HgPdF₆ (R-3, No. 148)
functional: r²SCAN+rVV10
crystallographic density Dx: 6.54 g/cm³
formation energy with respect to competing phases: -40 meV per atom
cohesive energy: 2.88 eV/atom

LuIr₂BeSi (I4mm, No. 107)
functional: r2SCAN
crystallographic density Dx: 13.01 g/cm³
formation energy with respect to competing phases: 14 meV per atom
cohesive energy: 6.34 eV/atom
electronic density of states at the Fermi level N(EF): 0.35 per eV per atom

Ti₂BeAl₂ (I4/mmm, No. 139)
functional: r2SCAN
crystallographic density Dx: 3.57 g/cm³
formation energy with respect to competing phases: 220 meV per atom
cohesive energy: 4.24 eV/atom
electronic density of states at the Fermi level N(EF): 0.82 per eV per atom

Ge₂SbTe₃Cl (R3m, No. 160)
functional: r²SCAN+rVV10
crystallographic density Dx: 5.73 g/cm³
formation energy with respect to competing phases: 53 meV per atom
cohesive energy: 3.05 eV/atom

SrAs₂ (P2₁/m, No. 11)
functional: HSE06
crystallographic density Dx: 5.09 g/cm³

Zr₅Si₃S (P6₃/mcm, No. 193)
functional: r2SCAN
crystallographic density Dx: 5.78 g/cm³
cohesive energy: 6.16 eV/atom
electronic density of states at the Fermi level N(EF): 0.339 per eV per atom

Li2GeO3 (P61)
functional: r2SCAN
crystallographic density Dx: 3.56 g/cm³
cohesive energy: 4.71 eV/atom
experimental value: Li2GeO3 (Cmc21): density = 3.53 g/cm³ (294 K)

D022-TiGa₃
functional: r2SCAN
crystallographic density Dx: 6.89 g/cm³
formation energy with respect to competing phases: -38 meV per atom
electronic density of states at the Fermi level N(EF): 0.33 per eV per atom

CuAl₄ (P4/mcc, No. 124)
functional: PBE
crystallographic density Dx: 3.47 g/cm³
formation energy with respect to competing phases: 112 meV per atom
cohesive energy: 3.45 eV/atom
electronic density of states at the Fermi level N(EF): 0.39 per eV per atom

AuScS₂ (R-3m, No. 166)
functional: r²SCAN+rVV10
crystallographic density Dx: 5.68 g/cm³
formation energy with respect to competing phases: 36 meV per atom
cohesive energy: 4.91 eV/atom

MgPd(SO₄)₂ (P2₁/c, No. 14)
functional: r2SCAN
crystallographic density Dx: 3.85 g/cm³
formation energy with respect to competing phases: 41 meV per atom
cohesive energy: 4.43 eV/atom

MoCoB (Pnma, No. 62)
functional: r2SCAN
crystallographic density Dx: 9.11 g/cm³
formation energy with respect to competing phases: 5 meV per atom
cohesive energy: 5.90 eV/atom
electronic density of states at the Fermi level N(EF): 0.26 per eV per atom

SrBi (P6₃/mmc, No. 194)
functional: PBE
crystallographic density Dx: 6.10 g/cm³
formation energy with respect to competing phases: 5 meV per atom
cohesive energy: 2.91 eV/atom
electronic density of states at the Fermi level N(EF): 0.31 per eV per atom

CaCuO2 (P4/mmm)
functional: r²SCAN+rVV10
crystallographic density Dx: 4.90 g/cm³
formation energy with respect to competing phases: 7 meV per atom
cohesive energy: 5.07 eV/atom

Mg6PdAl2 (P-62m)
functional: r2SCAN
crystallographic density Dx: 2.91 g/cm³
formation energy with respect to competing phases: 64 meV per atom
cohesive energy: 2.58 eV/atom
electronic density of states at the Fermi level N(EF): 0.34 per eV per atom

BaCu₂Sb₂ (I4/mmm, No. 139)
functional: r²SCAN+rVV10
crystallographic density Dx: 7.09 g/cm³
formation energy with respect to competing phases: 37 meV per atom
cohesive energy: 3.74 eV/atom
electronic density of states at the Fermi level N(EF): 0.36 per eV per atom

CaCu₂Zn₃ (P6/mmm, No. 191)
functional: PBEsol
crystallographic density Dx: 6.37 g/cm³
electronic density of states at the Fermi level N(EF): 0.42 per eV per atom

Zr₂Te₃I (P3m1, No. 156)
functional: rev-vdW-DF2
crystallographic density Dx: 6.33 g/cm³
formation energy with respect to competing phases: 34 meV per atom
electronic density of states at the Fermi level N(EF): 0.51 per eV per atom

Nb2V3Ga (R-3m)
functional: r2SCAN
crystallographic density Dx: 7.52 g/cm³
formation energy with respect to competing phases: 21 meV per atom
cohesive energy: 5.14 eV/atom
electronic density of states at the Fermi level N(EF): 1.02 per eV per atom

Li2Ti4N5 (P-3m1)
functional: r2SCAN
crystallographic density Dx: 4.56 g/cm³
formation energy with respect to competing phases: 25 meV per atom
cohesive energy: 5.78 eV/atom
electronic density of states at the Fermi level N(EF): 0.30 per eV per atom

LuMgPd2 (R-3m)
functional: r2SCAN
crystallographic density Dx: 9.45 g/cm³
formation energy with respect to competing phases: 20 meV per atom
cohesive energy: 4.37 eV/atom
electronic density of states at the Fermi level N(EF): 0.47 per eV per atom

kesterite Ag2ZnGeS4 (I-4)
functional: r2SCAN
crystallographic density Dx: 4.66 g/cm³
formation energy with respect to competing phases: -19 meV per atom
cohesive energy: 3.35 eV/atom
experimental value: Ag2ZnGeS4 (tetragonal): density = 4.6799 g/cm³ (calculated from X-ray cell)

Nb₃Se₅Br₇ (P2₁/m, No. 11)
functional: r²SCAN+rVV10
crystallographic density Dx: 5.03 g/cm³
formation energy with respect to competing phases: 10 meV per atom
cohesive energy: 3.87 eV/atom

LaRhPb (P-62m, No. 189)
functional: r2SCAN
crystallographic density Dx: 10.35 g/cm³
formation energy with respect to competing phases: -41 meV per atom
cohesive energy: 4.83 eV/atom
electronic density of states at the Fermi level N(EF): 0.95 per eV per atom